{"compound": "tetragonal (P42/nmc) Hf0.5Zr0.5O2 with S on 3.12% of the anion sites", "system": "stress-free, one quasi-random Hf16Zr16O62S2 cell", "method": "DFT (PBEsol)", "remark": "not checked against measurements; the tetragonal cell is distorted, and is tetragonal only on average", "shortest pseudocubic lattice parameter [angstrom]": 5.100, "length of the middle pseudocubic axis [angstrom]": 5.121, "pseudocubic long-axis length [angstrom]": 5.231}